First-principles data

AK13 predicts that PbMg3SeTe3 (space group P3m1) has a direction-averaged optical dielectric constant of 4.974 and a long-wavelength refractive index n∞ averaged over polarisation directions of 2.230.
EAM (force field) gives PdNi5 (space group Cmmm) (remark: without LO-TO splitting) an ω_max(Γ) of 293 1/cm.
HSE06+BSE predicts that InAl3N4 (space group Pm) (+2% biaxial strain in the (010) plane, other dimensions held) has a refractive index at λ = 589 nm from the Bethe–Salpeter equation of 2.386.
MS0 predicts that HgZn3SeTe3 (space group P3m1) has a V/N of 28.4 Å³ per atom.